Computed values

| crystal | symmetry | case | theory | remark | result |
|---|---|---|---|---|---|
| MgIn14SnO24 | P-1 | - | r²SCAN | - | formation energy -1.9 eV/atom |
| AgMg2InS4 | Cm | - | r²SCAN | - | energy of the cheapest swap of two unlike atoms 0.08 eV |
| monoclinic InGaTe₃ | Cc | (111̄) slab | r2SCAN+rVV10 | perhaps lowered by a distortion | surface energy 0.5 J/m2 |
| tetragonal Pr₂O₂Te (praseodymium oxytelluride) | I4/mmm | - | r²SCAN | 4f moments left out | net magnetic moment 0.0 μB/atom |
| orthorhombic CuGaTeSe | I2₁2₁2₁ | phosphorus atom occupying a tellurium lattice site (P_Te) | the study of a defect (r2SCAN+rVV10, against HSE06's band edges) | - | defect's formation energy in mid-gap, under the growth that favours it 0.22 eV |
| monoclinic ZrGa₁₅Bi₈P₈ | C2 | - | r2SCAN+rVV10 | - | volume 25 Å³/atom |
| monoclinic AgIn₂SbTe₂ | Cm | carriers: holes | HSE06 with spin-orbit coupling where it matters, at 300 K | - | density-of-states mass of the holes in HSE06 0.32 mₑ |
| orthorhombic Y₄ZrN₅ | Immm | - | r²SCAN | - | elongation of the equilibrium shape 1.01; flatness of the equilibrium shape 1.02; mean surface energy of the equilibrium shape 1.197 J/m²; formation energy of a 5 nm particle -1.805 eV per atom; sphericity of the equilibrium shape 0.81 |
| Ba2Cu2HfS5 | C2/m | - | DD-r2SCANH with spin-orbit coupling | - | excess of the least direct gap over the band gap by DD-r2SCANH 0.26 eV |
| monoclinic Ni₃Cu₇ | C2/m | - | r2SCAN+rVV10 | 65% if the elements aren't told apart | share of the equilibrium shape on its main form of face 33 % |
| enargite-type copper selenophosphate | - | interstitial silicon atom (Siᵢ) | r2SCAN, against HSE06's band edges | - | defect's acceptor level, above the valence-band top 0.51 eV; defect's deepest level, from the nearer band edge 0.51 eV |
| CaPtZn | Pnma | - | r2SCAN+rVV10 | - | density 8.59 g/cm³; cohesive energy 4.17 eV/atom; states at Fermi level 0.32 per eV per atom |
| tetragonal BaRu₂Ga₂B | P4/mmm | - | r²SCAN | - | formation energy -0.5 eV/atom |
| orthorhombic Na₂Te₂O₇ | Imma | neutral vacant oxygen site (Va_O), oxygen-rich environment | r2SCAN+rVV10 | - | formation energy 1.4 eV |
| HfZrN2 | R-3m | temperature: 1600 | PET-MAD, by classical dynamics | - | mean linear thermal expansion from 300 K to 1600 K in dynamics under a universal potential 8.4 10⁻⁶/K |
| tetragonal CsHgBrCl₂ | P4/mmm | - | r2SCAN+rVV10 | - | shear modulus 13 GPa; Young's modulus 35 GPa |